DFT results

Task: estimate the LDA result for the (110) surface of PdAuIn2 (space group P4/mmm) (4.7 Å film) (remark: doubtful: it includes the strain energy of another functional's geometry).
Answer: surface energy σ 0.96 J/m2

Task: estimate the HSE06 result for GeSiO₄ (010) (space group Cmmm, no. 65) (15.3 Å thick film).
Answer: surface energy σ 1.15 J/m2

Q: What does HSE06 give for AgInSeTe (010) (space group Cc, no. 9) (8.8 Å thick film)?
A: The surface energy σ is 0.27 J/m2.

Task: estimate the optB88-vdW result for the (0001) surface of TaRh3 (space group P63/mmc) (11.0 Å film) (remark: doubtful: it includes the strain energy of another functional's geometry).
Answer: surface energy σ 2.59 J/m2

Task: estimate the SOGGA result for SrRh₂Ga₂ (100) (space group I4/mmm, no. 139) (4.3 Å thick film) (remark: doubtful: it includes the strain energy of another functional's geometry).
Answer: surface energy σ 1.49 J/m2

Q: What does r²SCAN give for the (100) surface of CaPtAuAl2 (space group P4/nmm) (6.4 Å film)?
A: The surface energy σ is 1.10 J/m2.

Q: What does MACE-MPA-0 (machine-learned potential) give for TaNi₃ (10-10) (space group P6₃/mmc, no. 194) (8.8 Å thick film) (remark: doubtful: the cell's symmetry or starting geometry may have kept it from a lower structure)?
A: The surface energy σ is 2.52 J/m2.

Q: What does HSE06 give for Y₃Ag₂Al (10-10) (space group P-3m1, no. 164) (17.5 Å thick film) (remark: doubtful: it includes the strain energy of another functional's geometry)?
A: The surface energy σ is 1.13 J/m2.

Task: estimate the GGA-PBEsol result for Mg₂CdSe₂Te (100) (space group Cmc2₁, no. 36) (6.5 Å thick film).
Answer: surface energy σ 0.45 J/m2

Q: What does PET-MAD-S 1.6+D3(BJ) (machine-learned potential) give for Ba₃Al₂Ge₄ (010) (space group C2/m, no. 12) (8.7 Å thick film)?
A: The surface energy σ is 0.95 J/m2.

Q: What does r²SCAN give for double perovskite Ca₂FeReO₆ (010) (8.3 Å thick film) (remark: doubtful: it includes the strain energy of another functional's geometry)?
A: The surface energy σ is 1.38 J/m2.

Q: What does SG4 give for AuGa (110) (space group Pnma, no. 62) (9.3 Å thick film) (remark: doubtful: it includes the strain energy of another functional's geometry)?
A: The surface energy σ is 0.97 J/m2.

Q: What does HSE06 give for Au₄Cu₂Zn₃ (001) (space group C2/m, no. 12) (5.9 Å thick film) (remark: doubtful: it includes the strain energy of another functional's geometry)?
A: The surface energy σ is 0.88 J/m2.

Task: estimate the PET-OMAD-S (machine-learned potential) result for KAuCl₂ (11-20) (space group P6₃/mmc, no. 194) (5.0 Å thick film).
Answer: surface energy σ 0.07 J/m2

Q: What does HSE06 give for Pd₈InSn₂ (001) (space group Immm, no. 71) (12.1 Å thick film) (remark: doubtful: it includes the strain energy of another functional's geometry)?
A: The surface energy σ is 1.35 J/m2.

Task: estimate the HSE06 result for Ir₂Zn₂B (100) (space group P4/mbm, no. 127) (8.5 Å thick film) (remark: doubtful: it includes the strain energy of another functional's geometry).
Answer: surface energy σ 2.42 J/m2

Q: What does GGA-PBEsol give for HfTi₂Sb (010) (space group Cmcm, no. 63) (10.0 Å thick film)?
A: The surface energy σ is 1.82 J/m2.

Q: What does WC give for the (101) surface of L10 AuCu (space group P4/mmm) (6.6 Å film) (remark: doubtful: it includes the strain energy of another functional's geometry)?
A: The surface energy σ is 1.48 J/m2.

Task: estimate the PET-MAD-S 1.6 (machine-learned potential) result for HfZrSn (100) (space group P4/nmm, no. 129) (10.2 Å thick film).
Answer: surface energy σ 1.87 J/m2

Task: estimate the PET-MAD-S 1.6 (machine-learned potential) result for the (10-10) surface of Zr3RhPd2Al3 (space group P-62m) (12.4 Å film).
Answer: surface energy σ 2.03 J/m2

Task: estimate the PET-OMat-S (machine-learned potential) result for samarium oxide (0001) (space group P-3m1, no. 164) (5.8 Å thick film).
Answer: surface energy σ 0.77 J/m2

Task: estimate the HSE06 result for TaZn₃ (10-10) (space group P6₃/mmc, no. 194) (11.9 Å thick film) (remark: doubtful: it includes the strain energy of another functional's geometry).
Answer: surface energy σ 1.94 J/m2

Task: estimate the HSE06 result for yttrium monocarbide (010) (space group C2/m, no. 12) (7.0 Å thick film) (remark: doubtful: it includes the strain energy of another functional's geometry).
Answer: surface energy σ 1.42 J/m2

Task: estimate the PET-OMat-S (machine-learned potential) result for VNbO₄ (100) (space group P-42₁m, no. 113) (4.7 Å thick film).
Answer: surface energy σ 0.88 J/m2

Task: estimate the HSE06 result for Cs₂MnF₂Cl₄ (100) (space group I4/mmm, no. 139) (6.9 Å thick film).
Answer: surface energy σ 0.08 J/m2

Task: estimate the HSE12 result for In₂PAs (010) (space group Cm, no. 8) (8.5 Å thick film) (remark: doubtful: it includes the strain energy of another functional's geometry).
Answer: surface energy σ 0.61 J/m2

Q: What does Stillinger-Weber (force field) give for Cd₂SeTe (100) (space group Pmn2₁, no. 31) (8.9 Å thick film)?
A: The surface energy σ is 0.66 J/m2.

Task: estimate the GGA-PBEsol result for HfTeH₂ (11-20) (space group R3m, no. 160) (10.6 Å thick film).
Answer: surface energy σ 0.79 J/m2

Task: estimate the r²SCAN result for Sc₂ZrN₃ (001) (space group Immm, no. 71) (4.8 Å thick film).
Answer: surface energy σ 2.97 J/m2

Task: estimate the r²SCAN+SOC result for the (0001) surface of Mg4Pt2Ag (space group R-3m) (14.2 Å film) (remark: doubtful: it includes the strain energy of another functional's geometry).
Answer: surface energy σ 0.99 J/m2

Q: What does HSE03 give for LaCr₂P₂ (101) (space group I4/mmm, no. 139) (7.1 Å thick film) (remark: doubtful: it includes the strain energy of another functional's geometry)?
A: The surface energy σ is 1.07 J/m2.

Q: What does r²SCAN give for Ta₂WGe₃Si₃ (001) (space group C2, no. 5) (6.6 Å thick film)?
A: The surface energy σ is 2.04 J/m2.